HSE06 ΔSCF on r²SCAN+rVV10 geometries predicts that a Cl atom (in Cl2P; bonded to P, and to Hf of the surface) of reacted PCl3 (split into Cl2P (on Hf and O) and Cl (on Hf)) on hydroxyl-covered monoclinic HfO<sub>2</sub>(-111) with OH densities of 2.3 nm⁻² (terminal) and 2.3 nm⁻² (bridging) (at a coverage of 0.76/nm²) (remark: its lab check passed, but had no case like this; other products may be lower) has a core-level Cl 2p3/2 binding energy (from the vacuum level of the adsorbate-free surface, calibrated to one measured line) of 204.26 eV.